We ran RPBE//rev-vdW-DF2 on the reaction Ru(CH2CHCHCH2)(PhEt)* → Ru(CH2CHCHCH2)* + PhEt* on Ru(0001) precovered with 0.6 PhEt per nm² (1.59 nm² cell, PhEt: ethylbenzene) and found that its energy of the transition state relative to the gas-phase reactant is 0.51 eV. We ran RPBE//rev-vdW-DF2 on the reaction Al(CH3CH(CH2)CH3)2(Cp)* → Al(CH3CH(CH2)CH3)(Cp)* + CH3CH(CH2)CH3* on Al-terminated RuAl(100) and found that its energy of the transition state relative to the gas-phase reactant is 0.81 eV.